Computed values

crystal	space group	theory	cell volume per atom [Å^3/atom]
NbBSi<sub>2</sub>	R3m, no. 160	DFT (PBE)	13.9
IrRh<sub>2</sub>Al<sub>3</sub>	C2/m, no. 12	DFT (PBEsol)	13.2